Calculated properties

amorphous In-Zn oxide (In:Zn = 2:1), In atom (bonded to 5 O; 3.27 Å from the defect) at two interstitial H from a split H2 (charge 0; as one H on metal and a hydroxyl; the metals nearest to either H are Zn at 1.6 Å, Zn at 1.7 Å, In at 2.6 Å, Zn at 2.6 Å and In at 2.6 Å) by DFT (r2SCAN) (remark: such values missed their lab check, which had only other elements; a learned potential made the glass) → nuclear quadrupole interaction constant C_Q(¹¹⁵In) 301 MHz, electric field gradient asymmetry parameter 0.54
gaseous Hf(OH)3F by ωB97X-D3(BJ) → electric dipole moment 3.01 D
RhSi (space group Pnma), K migration by the vacancy mechanism, on Si's site, paired with a vacancy of Si, axes b < a < c by DFT (r2SCAN) (remark: this method missed its lab check) → activation energy for diffusion with a frozen-in vacancy concentration 0.62 eV
gaseous AuF3, name: gold trifluoride by binary-encounter-Bethe (BEB) theory on G0W0 levels//ωB97X-D3(BJ) (remark: not checked against measurements) → maximum total ionisation cross section by electron impact 8.97 Å², electron energy at the ionization cross section maximum 107 eV
amorphous In-Ga-O with In:Ga = 1:2, O atom (bonded to 1 In and 2 Ga; 1.80 Å from the defect) at interstitial H (charge +1; as a hydroxyl; nearest metals Ga at 2.4 Å, Ga at 2.5 Å, In at 2.5 Å, Ga at 2.6 Å and In at 2.8 Å) by HSE06 on r²SCAN geometries (remark: such values missed their lab check; a learned potential made the glass; the sign means little, as η is near 1) → nuclear quadrupole coupling constant C_Q of ¹⁷O 3.97 MHz
In-Ga-Zn oxide (amorphous, 1:4:1 metal atomic ratio), O atom (neighbours Ga at 1.84 Å (which has 4 O), Ga at 1.89 Å (5 O), Ga at 2.22 Å (5 O); 3.43 Å from the defect) at an O vacancy (charge 0; the missing O was bonded to 3 Ga; nearest metals Ga at 1.5 Å, Ga at 1.6 Å, Ga at 2.6 Å, Ga at 3.5 Å and Zn at 3.5 Å) by HSE06 ΔSCF on r²SCAN geometries (remark: not checked against measurements; a learned potential made the glass) → O 1s binding energy relative to the average for oxygen in the defect-free film -0.52 eV
α-quartz SiO2 (space group P3221), Bi on Si's site, charge 0, spin 1/2, about C1 symmetry, nucleus: O with 1 Si at 1.62 Å and 1 Bi at 2.11 Å, with the most spin by PBEsol on HSE06 geometries → isotropic part of the ¹⁷O hyperfine tensor -59.2 MHz, ¹⁷O anisotropic HFCC A_aniso (A∥ = A_iso + 2A_aniso) -45.4 MHz, net unpaired spin inside the atomic Voronoi polyhedron 0.274 electrons
bare Ni(111), ordered monolayer of the carboxylic acid C13H26O2 (R-COOH → RCOO* + ½ H2, R = dodecyl) by rev-vdW-DF2 (remark: this kind of calculation missed its lab check) → packing density with the lowest energy per molecule among 3.85, 4.81 and 5.5 4.81 molecules/nm²
hydroxylated (001) surface of monoclinic ZrO2 with 7.5 bridging OH groups per nm², band of the Mo-O stretch of O bonded to Mo and Zr (one mode per cell) at the reacting site after the step O-H* + MoO2Cl2 → O-MoO2Cl* + HCl, cell covering 1.1 square nanometres by r²SCAN+rVV10 (remark: such values missed their lab check in r2SCAN+rVV10; the product may have lower forms) → band position (harmonic approximation) 879 cm-1, harmonic freq. (deuterated, H → D) 879 cm-1
zircon-type HfSiO4, tungsten atom occupying a silicon lattice site (W_Si) by r²SCAN with HSE06 band edges (remark: spin-orbit coupling matters here, and is left out; less sure for a partly filled d or f shell; the host's gap may be too narrow) → (2+/+) double donor level above the valence band 3.38 eV, (2+/+) double donor level below the conduction band 3.86 eV, (+/0) donor level above the valence band 4.35 eV, (+/0) donor level below the conduction band 2.90 eV, (0/−) acceptor level above the valence band 5.53 eV, (0/−) acceptor level below the conduction band 1.71 eV
sphalerite-type CdTe, phosphorus-arsenic pair (P_Te–As_Te), charge +2, C1 symmetry, local vibrational mode: the highest of 5 found about its light atoms, mainly a stretch of As-P by DFT (r2SCAN) (remark: the defect has a further local mode, which wasn't calculated) → harmonic wavenumber ν̃ 328 cm-1, harmonic vibrational frequency (64-site supercell, single k-point) 328 cm-1
gaseous GeH2(tBu), name: (tert-butyl)dihydridogermanium by binary-encounter-Bethe (BEB) theory on G0W0 levels//ωB97X-D3(BJ) (remark: not checked against measurements) → electron energy at the ionization cross section maximum 66 eV
tetragonal Ru2Al3 (space group I4/mmm), free-standing (110) nanofilm (thickness 1.31 nm), number of atomic layers: 6, T: 300 K, transport axis: [1-10] by PBEsol + non-self-consistent spin-orbit coupling on rescaled r²SCAN geometries (remark: not checked against measurements) → conductance per unit width in the ballistic limit (Fermi energy shifted by -0.2 eV) 8.94 G₀/nm, conductance per unit width in the ballistic limit (Fermi energy shifted by -0.1 eV) 7.65 G₀/nm, conductance per unit width in the ballistic limit (Fermi energy shifted by +0.1 eV) 6.41 G₀/nm, conductance per unit width in the ballistic limit (Fermi energy shifted by +0.2 eV) 5.04 G₀/nm
*Ru(CH2CHCHCH2)(CO)3 → *Ru(CH2CHCHCH)(CO)3 + *H on Ru(0001) predosed with oxygen to 10.1 atoms nm⁻², 1.59 nm² of surface per periodic cell by rev-vdW-DF2 (remark: this method missed its lab check on clean surfaces' barriers; a ligand is bound by another atom than usual) → reaction barrier measured from the adsorbed reactant 1.01 eV
In-Ga-Zn oxide (amorphous, 3:1:2 metal atomic ratio), O atom (bonded to 1 In, 1 Ga and 1 Zn; 2.86 Å from the defect) at an O vacancy holding one H (charge -1; as H on metal; the missing O was bonded to 1 In and 3 Zn; nearest metals Zn at 1.7 Å, Zn at 1.9 Å, In at 2.0 Å, Zn at 2.1 Å and Zn at 3.3 Å) by HSE06 on r²SCAN geometries (remark: such values missed their lab check; a learned potential made the glass; it may ionize in a larger cell; metals trap two of the electrons, and in HSE06 such forms are almost never as stable as charge +1) → nuclear quadrupole coupling constant C_Q of ¹⁷O 5.75 MHz
cubic BAs, strontium atom occupying a boron lattice site (Sr_B) by hybrid DFT (HSE06) (remark: not checked against measurements) → highest thermodynamically stable charge state 1 e, lowest stable charge state q -1 e